Calculated properties

With r²SCAN, we obtain for the (111) alpha-lithium oxide surface (10.5-Å-thick slab) a mean NN distance of 1.974 Å, a film thickness (nucleus to nucleus) of 9.205 Å and a shortest interatomic contact of 1.966 Å.
With r2SCAN+D3(BJ), we obtain for an isolated sheet of hexagonal gallium(II) sulfide (2L) a mean NN distance of 2.326 Å, a thickness between the outermost atoms of 12.36 Å and an average layer spacing d_avg of 7.779 Å.
With PBEsol, we obtain for the (100) surface of In5As3Sb2 (space group I-4m2) (4.4 Å film) a mean NN distance of 2.652 Å, a film thickness (nucleus to nucleus) of 3.365 Å and a shortest interatomic contact of 2.586 Å.
Calculations on a sheet of HfTaSe4 (space group C2/m) (2 layers) with PBE+D3(BJ) yield a mean NN distance of 2.614 Å, a thickness between the outermost atoms of 9.392 Å and an average layer spacing d_avg of 6.108 Å.
With PBE+D3(BJ), we obtain for an isolated sheet of Ti2CO2 (space group No. 119) (3L) a mean NN distance of 1.879 Å, a thickness between the outermost atoms of 16.02 Å and an average layer spacing d_avg of 5.930 Å.
Calculations on the (110) surface of AgCuNiSn (space group F-43m) (4.4 Å film) with PBE yield a mean NN distance of 2.616 Å, a film thickness (nucleus to nucleus) of 2.926 Å and a shortest interatomic contact of 2.584 Å.
With PBEsol, we obtain for the (11-20) BiPd surface (space group No. 194) (6.4-Å-thick slab) a mean NN distance of 2.756 Å, a film thickness (nucleus to nucleus) of 4.231 Å and a shortest interatomic contact of 2.718 Å.
With r²SCAN, we obtain for the (11-20) surface of CSi3 (space group P3m1) (5.1 Å film) a mean NN distance of 1.961 Å, a film thickness (nucleus to nucleus) of 4.311 Å and a shortest interatomic contact of 1.785 Å.
Calculations on a sheet of Hf3SSe5 (space group R3) (2 layers) with r2SCAN+D3(BJ) yield a mean NN distance of 2.605 Å, a thickness between the outermost atoms of 9.326 Å and an average layer spacing d_avg of 6.193 Å.
With PBEsol, we obtain for the (010) WPSb surface (space group No. 36) (6.0-Å-thick slab) a mean NN distance of 2.479 Å, a film thickness (nucleus to nucleus) of 5.777 Å and a shortest interatomic contact of 2.337 Å.
Calculations on the (11-20) CoPd surface (space group No. 166) (6.7-Å-thick slab) with PBE yield a mean NN distance of 2.504 Å, a film thickness (nucleus to nucleus) of 5.432 Å and a shortest interatomic contact of 2.352 Å.
Calculations on the (010) surface of ZrTiSi4 (space group Amm2) (7.2 Å film) with PBE yield a mean NN distance of 2.501 Å, a film thickness (nucleus to nucleus) of 6.002 Å and a shortest interatomic contact of 2.374 Å.
Calculations on the (010) surface of orthorhombic ZnGeN2 (space group Pna21) (9.7 Å film) with PBE yield a mean NN distance of 1.881 Å, a film thickness (nucleus to nucleus) of 8.486 Å and a shortest interatomic contact of 1.773 Å.
With PBE+D3(BJ), we obtain for an isolated sheet of CdI2O6 (space group No. 19) (1L) a mean NN distance of 1.895 Å, a thickness between the outermost atoms of 7.401 Å, an a of 5.684 Å and a unit-cell parameter b of 5.916 Å.
Calculations on the (11-20) WC-type niobium nitride surface (10.3-Å-thick slab) with PBEsol yield a mean NN distance of 2.152 Å, a film thickness (nucleus to nucleus) of 8.613 Å and a shortest interatomic contact of 2.045 Å.
With PBEsol, we obtain for the (110) MgCdSe2 surface (space group No. 122) (12.7-Å-thick slab) a mean NN distance of 2.556 Å, a film thickness (nucleus to nucleus) of 11.09 Å and a shortest interatomic contact of 2.507 Å.